{"compound": "monoclinic ZrO2", "system": "substitutional palladium on the zirconium site, charge -1, spin 1/2, about C1 symmetry, nucleus: Zr with 7 O at 2.00 to 2.32 Å, 3.94 Å from the atom with the most spin", "method": "r2SCAN on HSE06 geometries", "remark": "not checked against measurements", "⁹¹Zr nuclear quadrupole coupling constant (NQCC) [MHz]": -31.1}
{"compound": "ZrHfO4", "space_group": "Pc, no. 7", "system": "substitutional yttrium on the hafnium site next to substitutional tungsten on the hafnium site, polar orthorhombic phase, Hf and Zr in alternate (001) planes, charge 0, spin 1/2, about C1 symmetry, nucleus: Zr with 7 O at 2.02 to 2.27 Å, 3.41 Å from the atom with the most spin", "method": "HSE06", "remark": "not checked against measurements; the sign means little, as η is near 1", "⁹¹Zr nuclear quadrupole coupling constant (NQCC) [MHz]": 23.2, "EFG asymmetry parameter η": 0.90}
{"compound": "monoclinic HfO2", "space_group": "P21/c", "system": "Sc on Hf's site next to Zr on Hf's site, charge +1, spin 1, about C1 symmetry, nucleus: Zr with 7 O at 2.04 to 2.28 Å, part of the defect, 4.53 Å from the atom with the most spin", "method": "DD-PBE0 on HSE06 geometries", "⁹¹Zr nuclear quadrupole coupling constant (NQCC) [MHz]": -18.1, "local spin population from Voronoi analysis [electrons]": -0.002}
{"compound": "bixbyite In2O3", "space_group": "Ia-3", "system": "Zr on In's site next to interstitial F, charge +1, spin 1/2, on the In site with 6 O at a mean 2.19 Å, about C1 symmetry, nucleus: Zr with 6 O at 2.08 to 2.19 Å and 1 F at 2.09 Å, part of the defect, 2.14 Å from the atom with the most spin", "method": "HSE06", "remark": "a lower, rearranged state exists", "⁹¹Zr nuclear quadrupole coupling constant (NQCC) [MHz]": 27.4, "EFG asymmetry parameter η": 0.71, "local spin population from Voronoi analysis [electrons]": -0.012, "s-orbital spin population in the atom's PAW sphere [electrons]": -0.002, "spin-up minus spin-down p occupation in the atom's PAW sphere [electrons]": -0.001, "atomic d spin population ρd (PAW sphere) [electrons]": -0.010}